{"compound": "(110) Ca4Mg surface", "space_group": "I4/m", "system": "20.3 Å thick", "method": "HISS", "density of states within about 0.2 eV of the Fermi level [states/eV per atom]": 0.929}
{"compound": "(110) Sc3TiIr4 surface", "space_group": "P4/mmm", "system": "8.7 Å thick", "method": "r²SCAN+SOC", "density of states within about 0.2 eV of the Fermi level [states/eV per atom]": 0.669}
{"compound": "CmPd3", "system": "thin film exposing the (111) face, thickness ≈ 7 Å, Hf substituted for the outermost Cm", "method": "HSE06 hybrid DFT", "density of states within about 0.2 eV of the Fermi level [states/eV per atom]": 0.342, "spin polarisation near the Fermi level [%]": 5.28, "largest spin moment on one atom [μB]": 6.749}
{"compound": "TiGa2", "system": "thin film exposing the (001) face, thickness ~12 Å, In replacing the outermost Ga atoms", "method": "SG4", "density of states within about 0.2 eV of the Fermi level [states/eV per atom]": 0.465}
{"compound": "(100) ordered Hf0.5Ti1.5P surface", "space_group": "I4mm", "system": "3.6 Å thick", "method": "r²SCAN+SOC", "density of states within about 0.2 eV of the Fermi level [states/eV per atom]": 1.158}
{"compound": "InSn2", "system": "thin film exposing the (001) face, ≈7-Å-thick layer", "method": "sX-LDA", "remark": "doubtful", "density of states within about 0.2 eV of the Fermi level [states/eV per atom]": 0.669}
{"compound": "(110) Ir4RhAl5 surface", "space_group": "P4/mmm", "system": "8.5 Å thick", "method": "WC", "density of states within about 0.2 eV of the Fermi level [states/eV per atom]": 0.417}
{"compound": "(001) MgScNi surface", "space_group": "Cmcm", "system": "3.8 Å thick", "method": "HSE06 hybrid DFT", "density of states within about 0.2 eV of the Fermi level [states/eV per atom]": 0.706}
{"compound": "Ta4SnC2P", "space_group": "P-6m2", "system": "(11-20) surface, 8.1 Å film", "method": "GGA-PBEsol", "density of states within about 0.2 eV of the Fermi level [states/eV per atom]": 0.594}
{"compound": "(010) Zr2Ta3Si4 surface", "space_group": "P21/c", "system": "10.2 Å thick", "method": "vdW-DF3-opt1", "density of states within about 0.2 eV of the Fermi level [states/eV per atom]": 0.544}
{"compound": "Sc2Zn3Al", "space_group": "P63/mmc", "system": "(10-10) surface, 4.5 Å film", "method": "MS-B86bl", "density of states within about 0.2 eV of the Fermi level [states/eV per atom]": 0.986}
{"compound": "FePt2Ni6", "space_group": "C2/m", "system": "(001) surface, 14.4 Å film", "method": "GGA-PBEsol", "density of states within about 0.2 eV of the Fermi level [states/eV per atom]": 1.246, "spin polarisation near the Fermi level [%]": -57.27, "largest spin moment on one atom [μB]": 2.871}
{"compound": "PtCu4", "system": "(001) film, about 7 Å thick, with Fe for the outermost Cu", "method": "HSE06 hybrid DFT", "density of states within about 0.2 eV of the Fermi level [states/eV per atom]": 0.280, "spin polarisation near the Fermi level [%]": -6.96, "largest spin moment on one atom [μB]": 3.420}
{"compound": "(10-10) Ti5In surface", "space_group": "P-62m", "system": "17.5 Å thick", "method": "HSE06 hybrid DFT", "density of states within about 0.2 eV of the Fermi level [states/eV per atom]": 0.655}
{"compound": "MgYPd4Sn2", "space_group": "R-3m", "method": "r²SCAN+SOC", "density of states within about 0.2 eV of the Fermi level [states/eV per atom]": 0.390}
{"compound": "(010) Sc4FeBi surface", "space_group": "C2/c", "system": "12.4 Å thick", "method": "GGA-PBEsol", "density of states within about 0.2 eV of the Fermi level [states/eV per atom]": 1.106}
{"compound": "(10-11) Au6Cu7 surface", "space_group": "R-3m", "system": "12.6 Å thick", "method": "r²SCAN+SOC", "remark": "doubtful", "density of states within about 0.2 eV of the Fermi level [states/eV per atom]": 0.327}
{"compound": "(10-10) UHg2 surface", "space_group": "P6/mmm", "system": "17.6 Å thick", "method": "WC", "density of states within about 0.2 eV of the Fermi level [states/eV per atom]": 1.739, "spin polarisation near the Fermi level [%]": 57.16, "largest spin moment on one atom [μB]": 2.736}
{"compound": "NbRu3", "space_group": "I4/mmm", "system": "(100) surface, 7.7 Å film", "method": "HSE03", "density of states within about 0.2 eV of the Fermi level [states/eV per atom]": 0.851}
{"compound": "(10-10) Ti3N surface", "space_group": "R-3c", "system": "4.4 Å thick", "method": "GGA-PBEsol", "density of states within about 0.2 eV of the Fermi level [states/eV per atom]": 0.971}
{"compound": "(11-20) Nb2AuC surface", "space_group": "R3m", "system": "4.7 Å thick", "method": "BLYP", "density of states within about 0.2 eV of the Fermi level [states/eV per atom]": 0.726}
{"compound": "(100) NiZrGeAs surface", "space_group": "P4/nmm", "system": "3.7 Å thick", "method": "r²SCAN+rVV10", "remark": "doubtful", "density of states within about 0.2 eV of the Fermi level [states/eV per atom]": 0.506}
{"compound": "(101) Rh2Co3 surface", "space_group": "I4/mmm", "system": "5.1 Å thick", "method": "GGA-PBEsol", "density of states within about 0.2 eV of the Fermi level [states/eV per atom]": 1.565, "spin polarisation near the Fermi level [%]": -23.83, "largest spin moment on one atom [μB]": 1.921}
{"compound": "SrNi4Sn2", "system": "(101) film, about 8 Å thick", "method": "HSE06 hybrid DFT", "density of states within about 0.2 eV of the Fermi level [states/eV per atom]": 0.397}